GGA-PBEsol predicts that δ-WN (space group P-6m2) has a density of states within about 0.4 eV of the Fermi level of 0.501 states/eV per atom.
r2SCAN meta-GGA gives NbPtSSe3 (space group P3m1) a density of states within about 0.4 eV of the Fermi level of 0.388 states/eV per atom.
r2SCAN meta-GGA gives I replacing Se (next to 2 Sn and 1 Ti) in a sheet of ZrTiSnSe6 (I doping level: 5.56%) a density of states within about 0.4 eV of the Fermi level of 0.172 states/eV per atom.
GGA-PBE predicts that Ge substituting for Al (next to 3 Ag and 9 Al) in CoAg2Al5 (space group P-3m1) (1 in 20) has a density of states within about 0.4 eV of the Fermi level of 0.438 states/eV per atom, a spin polarisation near the Fermi level of -10.90 %, a net spin moment of the cell of 2.493 μB and a largest spin moment on one atom of 0.670 μB.
rSCAN predicts that HfZrCrN3 (space group P3m1) has a density of states within about 0.4 eV of the Fermi level of 0.300 states/eV per atom, a spin polarisation near the Fermi level of -10.26 % and a largest spin moment on one atom of 2.407 μB.
GGA-PBEsol predicts that a neutral H interstitial in TiSi (space group Cmmm) (32-atom supercell) has a density of states within about 0.4 eV of the Fermi level of 0.576 states/eV per atom.
rev-vdW-DF2 predicts that Si replacing C in Sn5C3 (space group P-43m) (Si doping level: 8.33%) has a density of states within about 0.4 eV of the Fermi level of 0.235 states/eV per atom.
GGA-PBEsol gives W substituting for Ti in TiCo (space group Pm-3m) (1 in 16) (remark: doubtful) a density of states within about 0.4 eV of the Fermi level of 1.084 states/eV per atom, a net spin moment of the cell of 11.33 μB and a largest spin moment on one atom of 0.795 μB.
GGA-PBEsol predicts that Li4AgCuBi2 (space group R3m) has a density of states within about 0.4 eV of the Fermi level of 0.082 states/eV per atom.
GGA-PBEsol predicts that delta′-Ti2N (space group I4_1/amd) has a density of states within about 0.4 eV of the Fermi level of 0.468 states/eV per atom.
GGA-PBEsol predicts that a neutral Sb self-interstitial in Ga2AlBSb4 (space group R3m) (32-atom supercell) has a density of states within about 0.4 eV of the Fermi level of 0.145 states/eV per atom.
GGA-PBEsol predicts that Ba2NbTiO6 (space group P4/mmm) has a density of states within about 0.4 eV of the Fermi level of 0.211 states/eV per atom.
r2SCAN meta-GGA predicts that a neutral vacant Hg site in KHg2 (space group Imma) (24-atom supercell) has a density of states within about 0.4 eV of the Fermi level of 0.442 states/eV per atom.
GGA-PBEsol gives Si3C (space group P-4m2) (biaxially strained by +1.2% in the (001) plane) a density of states within about 0.4 eV of the Fermi level of 0.141 states/eV per atom.
GGA-PBEsol predicts that Sn substituting for Ti (next to 2 C and 4 N) in Ti2CN (space group P4/mmm) (1 in 16) has a density of states within about 0.4 eV of the Fermi level of 0.292 states/eV per atom.
optB88-vdW gives RuNbO4 (space group Cmmm) a density of states within about 0.4 eV of the Fermi level of 0.624 states/eV per atom and a largest spin moment on one atom of 0.002 μB.
PBE+D3(BJ) gives Br replacing S (next to 1 Cu and 3 Ga) in CuGaS2 (space group Pmn2_1) (sublattice concentration 1/16) (remark: doubtful) a density of states within about 0.4 eV of the Fermi level of 0.137 states/eV per atom.
DFT-LDA gives CuNi3Al4 (space group Im-3m) a density of states within about 0.4 eV of the Fermi level of 0.330 states/eV per atom.
r2SCAN meta-GGA predicts that a neutral vacant Ti site in TiNbB2 (space group Amm2) (28-atom supercell) (remark: doubtful: the average over energy may be far from the value at the Fermi level itself, and can even change the other way) has a density of states within about 0.4 eV of the Fermi level of 0.400 states/eV per atom.
rev-vdW-DF2 predicts that Zn replacing As in Fe4AsP (space group P4mm) (Zn doping level: 25%) (remark: not the ground state) has a density of states within about 0.4 eV of the Fermi level of 1.015 states/eV per atom, a spin polarisation near the Fermi level of -57.94 %, a net spin moment of the cell of 25.77 μB and a largest spin moment on one atom of 2.128 μB.
GGA-PBEsol gives CaLa3In4 (space group I4mm) a density of states within about 0.4 eV of the Fermi level of 0.816 states/eV per atom and an energy of mixing from CaIn and LaIn in the I4/mmm structure of -3.478 meV/atom.
LAK gives Pt3Li2 (space group C2/m) (remark: doubtful) a density of states within about 0.4 eV of the Fermi level of 0.376 states/eV per atom.
r2SCAN+rVV10 predicts that Ni replacing Si (next to 2 Mo, 5 Si and 3 W) in W2MoSi6 (space group C2/m) (sublattice concentration 1/30) has a density of states within about 0.4 eV of the Fermi level of 0.258 states/eV per atom.
AM05 predicts that Mg replacing Ti (next to 10 Pd and 4 Ti) in Ti3Pd5 (space group P4/mmm) (sublattice concentration 1/12) has a density of states within about 0.4 eV of the Fermi level of 0.794 states/eV per atom.